ZnTe, bismuth dopant on a zinc site by DD-RSH-CAM (remark: a further charge may be stable) -> highest stable charge 1 e
thermal ALD cycle WCl$_6$ / purge / N$_2$H$_4$ / purge for W on W(110), doses: 10 Pa for 2 s then 100 Pa for 10 s, with 5 s purges by a mean-field microkinetic model on RPBE//rev-vdW-DF2 (worse than guessing on published processes) (remark: this model missed its lab check; saturation is unsure, as dense layers rebuild the surface; no growth of W, with solid WCl2 favoured; that may be false, as this functional puts deposition too far uphill) -> net W growth per cycle (100 °C) 0.00 atoms/nm², net W growth per cycle (200 °C) 0.00 atoms/nm²
wurtzite Al$_{0.67}$Sc$_{0.33}$N(0001) thin-film capacitor with its top and bottom Mo(110) electrodes shorted together, 8 cation planes thick, ordered alloy with zigzag chains of the rarer cation, bcc Mo strained to fit the film, abrupt single-domain model, polarized from bottom to top, with one N vacancy in the layer of cation plane 7 from the bottom, one per 83 Å², neutral cell, planes counted from the interface that the polarization points away from by r2SCAN+rVV10 (remark: not checked against measurements) -> density of states at the Fermi level in cation plane 1 0.042 per eV per cation, density of states at the Fermi level in cation plane 2 0.0051 per eV per cation, density of states at the Fermi level in cation plane 3 0.00069 per eV per cation, density of states at the Fermi level in cation plane 4 0.00014 per eV per cation, density of states at the Fermi level in cation plane 5 0.00033 per eV per cation, density of states at the Fermi level in cation plane 6 0.0017 per eV per cation
OH-terminated α-quartz SiO$_2$(0001) with 9.7 OH nm⁻² as geminal silanols, S atom (bonded to O of the surface; accepting an H bond from O) of adsorbed atomic S, coverage = 0.70/nm2 by PBEsol ΔSCF on r2SCAN+rVV10 geometries (remark: its lab check passed, but had no case like this; at best metastable, as a reacted form is lower) -> core-level S 2p3/2 binding energy (from the vacuum level of the adsorbate-free surface, calibrated to one measured line) 168.08 eV
Si-C scission in SiF$_3$-C$_6$H$_5$ by H$_3$O⁺-mediated hydrolysis in water, modelling a low-k film before or after plasma exposure, extra explicit waters: 3, etchant: 1 M, mechanism: associative by ωB97M-V/C-PCM//B3LYP-D4 (remark: this method missed its lab check; probably too high, as the hydronium must stay beside the bond) -> Gibbs energy barrier at 25 °C (largest rise from the reactants or any minimum reached first) 158.5 kJ/mol, log10 of the Eyring rate per bond in s⁻¹ (25 °C, 1 mol/L of etchant) -15.0
germanium dangling bond back-bonded to three O atoms with an F atom added, near the interface of GeO$_2$ on germanium(001), 3.6 Å into the a-GeO$_2$ from interface 2 by HSE06 (remark: one site in one model; a nearby site is lower; a lower state of another sort isn't counted; the site was built around H, so may be tight; a lower structure may be missing; not checked against measurements) -> passivation reaction energy (negative if exothermic) exchanging atoms with F2 molecules (Fermi level at mid-gap of Ge) -4.36 eV, passivation reaction energy (negative if exothermic) from HF, releasing 1/2 H2 (Fermi level at mid-gap of Ge) -1.46 eV
Zr single atom + V_S(top) in free-standing GaS monolayer by rev-vdW-DF2 on r2SCAN+rVV10 geometries (remark: not checked against measurements; may not be converged; a trap on the path costs more to leave; from below, a trap on the path costs more to leave; leaving the opening costs more) -> barrier to pass through the sheet from where it lands (from above) 0.97 eV, barrier to pass through the sheet from where it lands (from below) 0.17 eV
reaction ZrBr$_4$(g) + 4 SiH$_3$N(CH$_3$)$_2$(g) → ZrSi$_2$(s) + 4 CH$_3$NCH$_2$(g) + 2 SiBr$_2$(g) + 8 H$_2$(g), per ZrBr$_4$ consumed by optB88-vdW//rev-vdW-DF2 (remark: this method missed its lab check, putting depositions too far uphill) -> electronic reaction energy 9.04 eV, reaction free energy with each gas at 1 bar (200 °C) 2.61 eV, reaction free energy with each gas at 1 bar (300 °C) 1.49 eV, reaction free energy with each gas at 1 bar (400 °C) 0.35 eV
amorphous H$_{12}$Si$_{108}$ (a-Si:H, 10 at.% H), reaction Si-Si + HCl → Si-Cl + H-Si of one molecule with one Si-Si bond, at one representative 2.37 Å bond, attacked Si coordinated to 4 Si, leaving Si coordinated to 4 Si at 90°, 96° and 116° to that bond by r2SCAN on r2SCAN+rVV10 geometries (remark: the same calculation in r2SCAN+rVV10 missed its lab check on reaction energies; a learned potential made the glass; some cells of the glass have a lower form; the molecule splits at another bond first) -> reaction energy (from the free gas and the empty glass, negative if favourable) 1.37 eV
single Nb atom adsorbed on Ni(100) by RPBE -> distance to the nearest Ni atom (at the easiest hop's saddle) 2.17 Å, height above the clean surface's outermost atom (at the easiest hop's saddle) 1.49 Å, Bader charge (at the easiest hop's saddle) 0.84 e, magnitude of its Hirshfeld spin moment (at the easiest hop's saddle) 0.51 μB
single H atom inserted into amorphous Ta$_4$N, avg. over cells, w/o tunneling by r2SCAN + harmonic transition-state theory (remark: not checked against measurements; for H in metallic glasses such barriers are mostly above the measured ones; a learned potential made the glass; may be off by several orders of magnitude) -> log10 of the diffusivity in m²/s (25 °C) -18.2, log10 of the diffusivity in m²/s (100 °C) -15.8, log10 of the diffusivity in m²/s (400 °C) -11.7
polar orthorhombic ZrO$_2$ with Sn substituting for 6.25% of the cations, epitaxial constraint: polar phase (111), biaxial strain +2%, orientation of lowest energy for this phase, 1 SQS, Zr$_{30}$Sn$_2$O$_{64}$ by PBEsol (remark: not checked against measurements) -> shortest edge of the pseudocubic cell 5.084 Å, middle edge of the pseudocubic cell 5.101 Å, longest edge of the pseudocubic cell 5.322 Å